Computed values

1. monoclinic HfO2 [P21/c], Se on O's site, threefold O site, neutral, Se relaxed off the site: DFT (PBEsol) distance from Se to Hf (the nearest Hf among the neighbors of Se and of its starting site) 2.45 Å, stretching force constant between Se and Hf (the nearest Hf among the neighbors of Se and of its starting site) 12.6 eV/Å², distance from Se to Hf (the 2nd nearest Hf among the neighbors of Se and of its starting site) 2.45 Å, stretching force constant between Se and Hf (the 2nd nearest Hf among the neighbors of Se and of its starting site) 11.3 eV/Å², distance from Se to O (the nearest O among the neighbors of Se and of its starting site) 2.65 Å, stretching force constant between Se and O (the nearest O among the neighbors of Se and of its starting site) 4.2 eV/Å²